Relaxed structures from a DFT study of a Si vacancy near the interface of SiO2 on the polar faces of 4H-SiC (model 3)

They can include metastable forms and reference structures, such as a clean host or a free molecule. Learned potentials proposed many of the starting structures, and made any amorphous part.

A periodic cell (C182H16O124Si237, charge -3, net moment 1 μB), relaxed in HSE06:
559
Lattice="10.6704 11.089 0 -11.524 11.089 0 -0.2774 0.1456 26.3739" pbc="T T T"
C 4.12 4.498 0.604
C 3.271 7.491 0.592
C 3.684 15.58 0.619
C 2.845 18.567 0.592
C 0.034 0.055 0.749
C 1.954 2.184 0.747
C -0.972 3.015 0.733
C 1.151 5.223 0.745
C -5.591 9.64 0.687
C 5.506 9.652 0.683
C -3.496 11.876 0.683
C 7.603 11.882 0.673
C -6.497 12.614 0.703
C 4.597 12.616 0.713
C -1.397 14.101 0.74
C -4.389 14.855 0.68
C 6.699 14.853 0.69
C -1.805 5.969 0.793
C -4.791 6.707 0.771
C 6.311 6.714 0.761
C 0.33 8.174 0.796
C -2.588 8.981 0.819
C 8.51 8.982 0.821
C -8.688 10.411 0.831
C 2.406 10.415 0.835
C -0.394 11.144 0.755
C 1.526 13.273 0.759
C 0.722 16.309 0.756
C -2.23 17.056 0.801
C -0.096 19.261 0.798
Si -7.813 13.842 1.241
Si 0.723 3.5 1.345
Si -2.253 4.245 1.332
Si 2.862 5.743 1.271
Si -6.09 7.937 1.315
Si 5.01 7.946 1.308
Si -6.913 10.884 1.289
Si 4.181 10.887 1.296
Si -1.756 12.354 1.291
Si 9.342 12.357 1.286
Si -4.791 13.117 1.32
Si 6.305 13.116 1.325
Si 3.281 13.838 1.258
Si -2.677 15.332 1.334
Si -5.677 16.074 1.309
Si 5.414 16.07 1.32
Si 2.432 16.827 1.281
Si -0.108 6.457 1.376
Si -3.072 7.204 1.357
Si 2.025 8.662 1.383
Si -0.871 9.446 1.418
Si -3.924 10.18 1.38
Si 7.174 10.187 1.375
Si 0.295 14.586 1.354
Si -0.536 17.545 1.381
Si -3.497 18.295 1.357
Si 1.6 19.747 1.379
Si -1.297 20.536 1.418
Si -9.901 11.635 1.624
Si 1.195 11.634 1.632
C 0.744 3.499 3.227
C -2.246 4.238 3.217
C 2.882 5.733 3.17
C -0.101 6.46 3.25
C -3.084 7.216 3.233
C -6.092 7.94 3.204
C 5.007 7.944 3.195
C -3.934 10.161 3.244
C 7.164 10.165 3.239
C -6.931 10.886 3.196
C 4.165 10.889 3.201
C -1.798 12.365 3.205
C 9.3 12.366 3.199
C -4.799 13.111 3.2
C 6.298 13.11 3.205
C 3.292 13.849 3.174
C -7.805 13.85 3.159
C 0.317 14.587 3.238
C -2.672 15.325 3.219
C -5.667 16.07 3.189
C 5.427 16.068 3.202
C 2.455 16.819 3.184
C -3.509 18.307 3.231
C 2.037 8.668 3.259
C -0.924 9.427 3.285
C -0.527 17.549 3.257
C 1.611 19.755 3.26
C -1.349 20.516 3.286
C -9.912 11.632 3.408
C 1.184 11.633 3.416
Si 2.456 4.004 3.831
Si -3.522 5.475 3.848
Si 4.58 6.218 3.834
Si -3.089 13.599 3.846
Si 8.011 13.6 3.846
Si -6.091 14.347 3.822
Si 5.007 14.343 3.831
Si 2.028 15.09 3.84
Si -3.95 16.566 3.841
Si 4.154 17.304 3.842
Si 0.309 1.794 3.91
Si -0.533 4.737 3.869
Si 1.608 6.945 3.877
Si -1.373 7.696 3.887
Si -4.376 8.431 3.858
Si 6.721 8.434 3.853
Si -7.357 9.17 3.868
Si 3.739 9.169 3.87
Si -2.22 10.652 3.883
Si 8.877 10.655 3.88
Si -5.227 11.388 3.854
Si 5.871 11.386 3.857
Si -8.183 12.137 3.887
Si 2.914 12.135 3.899
Si -0.119 12.881 3.918
Si -0.963 15.826 3.87
Si 1.181 18.034 3.879
Si -1.801 18.787 3.887
Si 0.764 9.886 3.954
Si 0.339 20.976 3.951
C 2.461 4.002 5.718
C -0.524 4.74 5.75
C -3.519 5.475 5.734
C 4.585 6.218 5.714
C -4.378 8.428 5.742
C 6.723 8.43 5.732
C -5.226 11.384 5.739
C 5.872 11.383 5.741
C -3.09 13.601 5.735
C 8.01 13.602 5.735
C -6.084 14.346 5.71
C 5.014 14.344 5.721
C 2.034 15.089 5.735
C -3.945 16.566 5.724
C 4.159 17.305 5.73
C 0.319 1.786 5.777
C 1.61 6.952 5.752
C -1.38 7.697 5.764
C -7.359 9.173 5.755
C 3.738 9.173 5.751
C 0.757 9.903 5.813
C -2.231 10.648 5.765
C 8.868 10.649 5.762
C -8.197 12.131 5.761
C 2.901 12.133 5.775
C -0.109 12.877 5.789
C -0.953 15.829 5.755
C 1.184 18.04 5.763
C -1.804 18.785 5.767
C 0.334 20.99 5.816
Si -5.66 16.079 6.345
Si 0.762 3.514 6.393
Si -2.226 4.244 6.369
Si 2.884 5.724 6.39
Si -0.091 6.467 6.4
Si -3.086 7.2 6.377
Si -6.084 7.937 6.377
Si 5.015 7.934 6.377
Si 2.037 8.666 6.42
Si -0.953 9.413 6.423
Si -3.943 10.149 6.377
Si 7.155 10.146 6.377
Si -6.929 10.897 6.388
Si 4.17 10.886 6.396
Si -9.914 11.645 6.41
Si 1.183 11.637 6.417
Si -1.814 12.373 6.391
Si 9.289 12.376 6.391
Si -4.807 13.115 6.356
Si 6.298 13.109 6.357
Si -7.79 13.863 6.364
Si 3.314 13.859 6.377
Si 0.329 14.602 6.392
Si -2.664 15.334 6.361
Si 5.442 16.072 6.356
Si 2.46 16.809 6.381
Si -0.524 17.555 6.393
Si -3.519 18.291 6.371
Si 1.613 19.76 6.415
Si -1.382 20.506 6.417
C -2.217 4.249 8.239
C -3.082 7.203 8.249
C 5.019 7.931 8.236
C -4.809 13.11 8.23
C 6.295 13.108 8.229
C -7.798 13.854 8.223
C 3.307 13.859 8.249
C -2.653 15.338 8.233
C -5.656 16.079 8.209
C 5.438 16.073 8.233
C -3.508 18.292 8.244
C 0.769 3.505 8.254
C 2.878 5.731 8.252
C -0.086 6.481 8.26
C -6.089 7.934 8.256
C 2.028 8.674 8.277
C -0.953 9.42 8.301
C -3.943 10.141 8.256
C 7.158 10.14 8.252
C -6.937 10.893 8.261
C 4.162 10.885 8.266
C -9.918 11.641 8.294
C 1.179 11.642 8.299
C -1.81 12.37 8.258
C 9.293 12.372 8.255
C 0.335 14.602 8.272
C 2.457 16.811 8.263
C -0.516 17.564 8.275
C 1.609 19.763 8.296
C -1.378 20.508 8.297
Si -3.929 3.754 8.838
Si -4.378 14.851 8.835
Si -0.107 0.061 8.932
Si 2.038 2.294 8.924
Si -0.929 3.01 8.894
Si 4.141 4.496 8.861
Si -1.776 5.983 8.896
Si -4.784 6.713 8.867
Si 6.298 6.715 8.864
Si -2.65 8.914 8.924
Si 5.442 9.642 8.899
Si -5.655 9.661 8.886
Si -8.642 10.405 8.919
Si 2.456 10.38 8.937
Si -0.534 11.143 8.936
Si -3.521 11.875 8.863
Si 7.587 11.869 8.861
Si -6.534 12.636 8.877
Si 4.577 12.616 8.875
Si 1.613 13.367 8.923
Si -1.381 14.093 8.876
Si 3.729 15.574 8.888
Si 0.753 16.327 8.912
Si -2.229 17.07 8.88
Si 2.88 18.527 8.921
Si -0.099 19.286 8.945
Si -3.083 20.004 8.92
Si 1.181 5.234 8.966
Si 3.311 7.445 8.97
Si 0.342 8.186 8.953
C -3.93 3.759 10.694
C 1.044 5.19 10.743
C -4.791 6.72 10.737
C 3.351 7.591 10.748
C -3.528 11.863 10.728
C 7.58 11.862 10.72
C 4.566 12.624 10.75
C -1.374 14.084 10.749
C -4.351 14.849 10.691
C -7.24 15.434 10.672
C -5.201 17.814 10.732
C -0.116 0.06 10.834
C -0.95 2.969 10.763
C -1.794 6.002 10.767
C -2.646 8.91 10.828
C -5.66 9.65 10.767
C 5.476 9.667 10.771
C -8.647 10.402 10.808
C 2.438 10.424 10.82
C -0.546 11.158 10.838
C -6.543 12.618 10.756
C -9.489 13.37 10.825
C 1.615 13.389 10.824
C 3.718 15.579 10.774
C 0.747 16.335 10.806
C -2.205 17.076 10.759
C 2.867 18.521 10.824
C -3.065 19.995 10.825
C 0.342 8.211 10.859
C -0.092 19.299 10.858
Si -2.19 4.257 11.301
Si -5.218 4.987 11.293
Si -4.817 13.121 11.27
Si 6.298 13.112 11.265
Si -2.647 15.339 11.303
Si -5.665 16.097 11.298
Si 0.762 3.571 11.415
Si -0.022 6.446 11.447
Si -3.074 7.158 11.425
Si -6.078 7.919 11.381
Si 4.978 7.912 11.374
Si -3.943 10.141 11.378
Si 7.158 10.15 11.373
Si -6.933 10.897 11.39
Si 4.169 10.874 11.38
Si -9.924 11.658 11.436
Si 1.18 11.65 11.434
Si -1.861 12.381 11.421
Si 9.235 12.388 11.414
Si 0.31 14.608 11.404
Si -3.515 18.251 11.428
Si 2.091 8.643 11.479
Si -9.051 8.698 11.483
Si -0.933 9.425 11.505
Si -7.799 13.892 11.488
Si 3.335 13.865 11.46
Si 2.444 16.791 11.464
Si -0.519 17.571 11.454
Si -1.381 20.53 11.505
C -2.177 4.266 13.128
C -5.242 4.994 13.106
C -4.816 13.089 13.077
C 6.289 13.095 13.071
C -2.628 15.354 13.124
C -5.696 16.08 13.101
C 7.147 10.123 13.242
C 0.723 3.528 13.32
C -3.077 7.113 13.345
C -6.074 7.886 13.254
C 5.025 7.881 13.259
C -3.962 10.115 13.253
C -6.917 10.889 13.277
C 4.191 10.884 13.268
C -9.926 11.678 13.319
C 1.176 11.686 13.317
C -1.919 12.397 13.345
C 9.179 12.397 13.33
C 0.276 14.615 13.283
C -0.058 6.496 13.372
C -9.019 8.721 13.416
C 2.087 8.713 13.444
C 3.368 13.876 13.439
C 2.435 16.769 13.422
C -0.495 17.583 13.372
C -3.509 18.2 13.355
C -0.942 9.464 13.466
C -7.743 13.881 13.468
C -1.376 20.552 13.464
Si 5.897 11.427 13.744
Si 0.232 1.815 13.831
Si -2.809 2.665 13.827
Si -4.354 8.353 13.821
Si 6.722 8.365 13.821
Si -5.206 11.431 13.756
Si -0.19 12.886 13.828
Si -3.255 13.752 13.842
Si 4.206 17.231 13.842
Si -0.552 4.778 13.88
Si -3.552 5.272 13.853
C 2.866 5.681 13.949
Si 4.59 6.136 13.906
Si -7.246 9.168 13.948
Si -8.179 12.132 13.923
Si 2.935 12.11 13.901
Si -5.898 14.4 13.859
Si 5.226 14.394 13.866
Si -1.023 15.857 13.87
Si -4.028 16.359 13.862
Si -1.372 7.675 13.99
Si 3.854 9.145 13.951
Si -10.299 9.993 14.046
Si -2.315 10.66 13.978
Si 8.774 10.679 13.977
Si 1.96 15.006 14.02
Si 1.217 18.088 14.017
Si -1.827 18.778 13.996
Si 2.392 3.966 14.14
Si 1.647 6.981 14.115
Si 0.819 9.981 14.052
C -3.935 3.737 15.078
C -4.371 14.816 15.079
O 0.026 1.778 15.445
O -4.395 8.252 15.45
O -5.079 11.645 15.378
O 6.026 11.669 15.361
O -0.343 12.98 15.443
O -0.831 4.854 15.53
O 5.233 6.033 15.467
H -1.445 7.662 15.47
O 6.758 8.372 15.452
O 2.996 11.951 15.533
O -1.307 15.938 15.511
O 4.411 17.025 15.461
H -1.826 18.747 15.479
O -6.876 9.132 15.585
O 4.241 9.146 15.598
O -2.641 10.68 15.618
O 8.468 10.716 15.619
O -8.139 11.91 15.55
O 2.011 3.467 15.744
O -10.087 10.185 15.7
O 0.989 10.292 15.702
O 1.621 14.744 15.66
O 1.34 18.274 15.663
O 1.434 7.39 15.755
H -3.922 3.727 16.162
H -4.376 14.823 16.163
Si -3.989 11.094 16.428
Si 7.115 11.134 16.42
Si 0.933 2.54 16.534
Si -5.548 8.74 16.466
Si 5.583 8.791 16.475
Si 0.588 13.754 16.497
Si -9.158 11.21 16.583
Si 1.96 11.277 16.57
Si 4.806 6.131 16.999
Si -0.515 4.848 17.106
Si -1.007 15.984 17.089
Si 4.279 17.135 17.051
O 3.236 6.031 17.234
Si 1.83 6.787 17.186
Si 1.434 17.85 17.215
O -4.8 9.943 17.259
O 6.305 10.01 17.278
O 1.282 12.562 17.324
O 7.474 12.33 17.438
O -9.932 12.411 17.366
O -0.09 3.338 17.511
O -5.877 7.526 17.487
O 5.303 7.593 17.527
O -3.614 12.264 17.465
O -0.415 14.535 17.503
O 0.157 16.977 17.514
O 2.749 16.976 17.491
O 0.738 5.703 17.593
O -8.372 10.51 17.807
O 2.696 10.546 17.804
O 5.07 15.945 17.79
O -6.06 16.005 17.835
O -1.698 5.515 18.014
O -2.194 16.584 18.028
O 1.398 18.943 18.414
O 1.837 7.796 18.469
Si -3.937 12.756 18.94
Si 7.178 12.762 18.935
O -4.52 14.258 18.966
O 6.617 14.275 19.025
Si -5.815 15.202 19.192
Si 5.3 15.195 19.195
Si -1.455 6.274 19.435
Si -8.52 10.534 19.411
Si 2.583 10.527 19.409
Si -1.894 17.361 19.441
O -1.009 18.737 19.445
O -0.582 7.653 19.451
O -7.065 14.27 19.633
O 4.047 14.266 19.635
Si 0.923 8.206 19.735
O -4.998 11.772 19.687
O 6.101 11.783 19.668
Si 0.494 19.306 19.715
O -9.936 9.827 19.841
O 1.173 9.818 19.848
O -2.55 12.72 19.783
O 8.569 12.663 19.762
O -7.27 9.628 19.931
O 3.842 9.619 19.904
O -2.924 6.686 19.958
O -3.341 17.771 20.013
O -8.466 12.03 20.055
O 2.645 12.021 20.063
O -5.116 5.232 20.326
O -0.712 5.193 20.404
O -5.512 16.275 20.364
O -1.11 16.268 20.364
O 5.875 7.845 20.533
O -5.208 7.885 20.495
Si -4.314 6.566 20.752
Si -7.686 13.272 20.752
Si 3.426 13.263 20.755
Si -4.743 17.624 20.791
Si -6.314 8.94 21.031
Si 4.779 8.931 21.023
O 1.345 7.632 21.206
O 0.955 18.713 21.166
Si -5.253 11.696 21.292
Si 5.858 11.688 21.273
Si 8.639 12.733 21.364
Si -2.49 12.796 21.387
O -5.511 10.164 21.745
O 5.595 10.157 21.721
O -6.512 12.626 21.666
O 4.607 12.626 21.664
O -1.619 3.122 21.808
Si -0.741 4.465 21.837
O -8.603 14.145 21.751
O 2.505 14.131 21.756
O -2.116 14.289 21.833
Si -1.164 15.587 21.822
O -7.262 8.116 22.038
O 3.807 8.151 22.043
O 9.685 11.679 21.989
O -1.419 11.768 22.013
O -3.937 12.342 21.98
O 7.182 12.315 21.962
O 2.804 5.713 22.104
O 2.371 16.779 22.093
O -3.961 6.401 22.327
Si 2.472 7.29 22.311
Si 2.061 18.359 22.293
O 0.274 15.219 22.427
O -4.396 17.451 22.369
O 0.709 4.159 22.45
Si 2.309 4.264 22.625
Si 1.873 15.334 22.622
O -1.855 16.659 22.795
O -1.491 5.449 22.852
O 8.79 9.581 23.278
O -2.353 9.664 23.278
Si -2.865 6.001 23.431
Si 9.505 11.025 23.447
Si -3.261 17.058 23.436
Si -1.605 11.089 23.46
O 2.027 7.61 23.872
O 1.617 18.674 23.857
O -11.222 11.045 24.119
O -0.135 11.064 24.125
O 2.728 4.191 24.203
O 2.265 15.273 24.207
O -2.394 7.295 24.256
O -2.903 18.332 24.34
Si -3.02 8.744 24.429
Si -3.46 19.815 24.442
O -3.453 5.003 24.525
O -4.622 8.601 24.544
O 6.457 8.668 24.522
O -2.509 11.945 24.477
O 8.579 11.87 24.451
O -3.72 15.936 24.473
O 4.811 15.133 24.642
O -6.229 15.261 24.611
O -7.111 9.078 24.694
O 3.966 9.121 24.697
O -5.124 11.073 24.68
O 5.928 11.148 24.689
O -4.447 13.492 24.684
O 6.796 13.558 24.669
O 4.075 6.417 24.767
O 3.657 17.46 24.769
Si 3.923 4.835 25.116
Si -7.912 7.706 25.06
Si 3.174 7.743 25.066
Si 3.474 15.881 25.127
Si -5.696 9.65 25.214
Si 5.381 9.703 25.207
Si -3.945 12.074 25.212
Si 7.164 12.095 25.198
Si -4.765 14.958 25.205
Si 6.309 14.969 25.219
Si -10.704 11.487 25.575
Si 0.39 11.494 25.583
O 1.362 1.967 25.72
O 0.935 13.062 25.731
O -2.544 9.417 25.808
O 8.555 9.406 25.81
O -9.355 10.555 25.796
O 1.737 10.561 25.8
H -1.217 3.184 26.01
H 0.817 5.362 26.022
H 6.052 6.863 26.041
H -6.764 12.741 25.979
H 4.323 12.747 25.989
H -1.638 14.269 26.017
H 0.392 16.446 26.033
H -2.052 6.133 26.078
H -5.05 6.849 26.052
H 0.052 8.333 26.074
H -2.473 17.218 26.087
H -0.377 19.417 26.076
